Computed values

DFT-r2SCAN gives an O atom (bonded to 4 In at 2.10 to 2.26 Å) in amorphous In-Zn oxide (In:Zn = 5:1) (defect-free, quenched sample 7) (remark: such values missed their lab check; a learned potential made the glass) a ¹⁷O QCC (C_Q) of 2.60 MHz and a η (EFG) of 0.47.
DFT-r2SCAN predicts that an O atom (bonded to 2 Ga and 1 Zn; 2.78 Å from the defect) at an O vacancy holding one H (charge -1; as H on metal; the missing O was bonded to 3 Ga; nearest metals Ga at 1.8 Å, Ga at 1.8 Å, Ga at 2.5 Å, Ga at 3.4 Å and Ga at 3.7 Å) in amorphous oxide of Ga and Zn in the atomic ratio 5:1 (remark: such values missed their lab check; a learned potential made the glass; metals trap two of the electrons) has a ¹⁷O QCC (C_Q) of 6.22 MHz and a η (EFG) of 0.43.